Computed values

[HSE06-D3(BJ)//r2SCAN+rVV10] bare (0001) surface of hexagonal La2O3, etch step ClF3(g) → ClF2 (on 3 La) + F (on 3 La), with the surface's La-O, La-O, La-O and O-O formed, and La-O parted (ClF3 breaking its Cl-F bond), A_cell = 1.20 nm²: computed gap of the thin slab with its surface states (before the step) = 5.38 eV, highest occupied level of the slab (before the step, relative to vacuum) = -6.45 eV, lowest unoccupied level of the slab (before the step, relative to vacuum) = -1.07 eV